Calculated properties

Measurements on unstrained ZnSe (sphalerite, F-43m) find a density of 5.28 g/cm³. PBEsol predicts that zincblende zinc selenide (space group F4̄3m) (biaxial ε_∥ = +3.6%, (001) plane) has a crystallographic density D_x of 5.217 g/cc, an average nearest-neighbor distance of 2.465 angstrom, a distance from selenium to the closest atom in its first coordination shell of 2.465 angstrom, a maximum distance from Se to its first-shell neighbors of 2.465 angstrom and a strain along the (001) plane normal of -4.455 %.
PET-MAD-S 1.6 (machine-learned potential) predicts that AuNaTe₄ (space group P2/c) (remark: doubtful: it relaxed to a cell whose proportions differ from the given one's by over 8%; without LO-TO splitting) has a top zone-centre optical mode of 174 cm-1.